Calculated properties

| compound | method | remark | static dielectric constant |
|---|---|---|---|
| amorphous Sb38As24Se33S5 | r2SCAN | a learned potential made the glass | 24.4 |
| amorphous C35H28Si27O10 (ρ = 2.338 g/cm³) | r2SCAN | a learned potential made the glass | 6.85 |
| amorphous 37.9Al2O3-46.9ZrO2-15.2SiO2 (mol%) | r2SCAN | a learned potential made the glass | 11.9 |
| amorphous Al0.82La0.1Y0.08O1.348N0.101 | r2SCAN | a learned potential made the glass | 11.3 |
| amorphous 60.9ZrO2-14.9La2O3-13.8TiO2-10.3SiO2 (mol%) | r2SCAN | a learned potential made the glass | 22.2 |
| amorphous 78.8ZrO2-21.2Sc2O3 (mol%) | r2SCAN | a learned potential made the glass | 23.5 |
| amorphous As27In8Se65 | r2SCAN | a learned potential made the glass | 13.5 |
| amorphous La53Zr40Ge7 oxide | r2SCAN | a learned potential made the glass | 24.1 |
| amorphous 51.5PbO-17La2O3-31.6TeO2 (mol%) | r2SCAN | a learned potential made the glass | 15.5 |
| amorphous Si0.89Ca0.11O1.087N0.535 | r2SCAN | a learned potential made the glass | 6.50 |
| amorphous Ta42Sc36Hf22 oxide | r2SCAN | a learned potential made the glass | 20.3 |
| amorphous Hf0.72Sr0.28O1.294N0.284 | r2SCAN | a learned potential made the glass | 18.7 |